DFT results

Task: estimate the PET-MAD-S 1.6+D3(BJ) (machine-learned potential) result for In2GaAlSb4 (Pmm2).
Answer: formation enthalpy -0.20 eV atom⁻¹

Q: What does HSEsol give for lanthanum aluminum oxide (P3m1)?
A: The calculated band-gap energy is 2.56 eV.
When LaAlO3 (amorphous) is measured, the band gap is 5.6 eV.

Q: What does WC give for Pt2CoNi2Al5 (C2/m)?
A: The near-Fermi-level density of states (DOS, window half-width ≈ 0.2 eV) is 0.420 states/eV per atom.

Q: What does DFT-PBE give for SnGe (Pmm2) (ε = -3% along [010], all other strain components zero)?
A: The average nearest-neighbor distance ⟨dNN⟩ is 2.629 Å, the distance from tin to the closest atom in its first coordination shell is 2.649 Å and the longest center-to-vertex distance in the Sn coordination polyhedron is 2.800 Å.

Q: What does DFT-PBE give for Ru₃Nb₂ (R3̄m)?
A: The mass per unit volume is 10.48 g/cc, the average nearest-neighbor distance ⟨dNN⟩ is 2.751 Å, the a is 2.807 Å, the unit cell dimension c is 34.08 Å and the ⟨d⟩ from the Nb site to its 12 NNs is 2.812 Å.

Q: What does DFT (LDA) give for tricesium antimonide (Fm3̄m) (at p = 2 GPa)?
A: The conduction-band effective mass is 0.35 m0.

Q: What does HSE06@PBE give for Tl₆ClBr₅ (C2/m)?
A: The calculated band-gap energy is 2.49 eV.

Task: estimate the PET-MAD-S 1.6 (machine-learned potential) result for CdK₆Cl₈ (Fm3̄m).
Answer: polycrystalline longitudinal elastic wave velocity vl 3.803 km/s, shear sound speed (polycrystalline) 2.142 km/s and Debye temperature ΘD from the average sound velocity 223.1 K

Q: What does SevenNet-0 (machine-learned potential) give for Sr₂SeSO₂ (Cm) (remark: doubtful: the cells may differ in a second way, such as a distortion that only some of them made, so their differences needn't come from the stated change)?
A: The atomic volume is 23.1 Å^3/atom.

Task: estimate the DFT-PBE result for caesium tetrabromozincate (Pnma) (uniaxial [010] strain of +1%).
Answer: hole effective mass mh* harmonically averaged over directions 1.252 m0, elastic strain energy 0.114 meV/atom and σ (uniaxial, tension positive) 0.121 GPa

Q: What does DFT (LDA) give for InBPAs (P3m1)?
A: The C33 is 247.3 GPa and the C44 is 41.22 GPa.

Task: estimate the PBE0@PBE result for GaInP₂ (Cm).
Answer: calculated lowest direct bandgap 2.434 eV
Measurements on Ga0.5In0.5P (alloy, F-43m) find a band gap of 1.85 eV (direct).

Task: estimate the DFT (LDA) result for Al₂CS (R3m) (uniaxial [112̄0] strain of +1%) (remark: without LO-TO splitting).
Answer: top zone-centre optical mode 749 cm⁻¹

Q: What does DFT-PBE give for a two-dimensional (2D) nanosheet of tungsten(IV) telluride?
A: The min. optical phonon freq. at Γ (imag. as negative) is 118.1 cm⁻¹.

Q: What does DFT-PBEsol give for wurtzite SiGe (P6₃mc)?
A: The calculated band-gap energy is 0.32 eV.
When Si0.5Ge0.5 (alloy, amorphous) is measured, the optical gap is 1.43 eV (film, hydrogenated a-Si,Ge:H, about 50 at.% Ge, magnetron sputtered, Tauc plot).

Q: What does DFT-r2SCAN give for perovskite barium metastannate?
A: The a is 4.135 Å, the mass per unit volume is 7.138 g/cc and the average nearest-neighbor distance ⟨dNN⟩ is 2.239 Å.
Measurements on BaSnO3 (Pm-3m) find a = 4.116 Å (cubic) and a density of 7.24 g/cm³ (cubic, 298 K).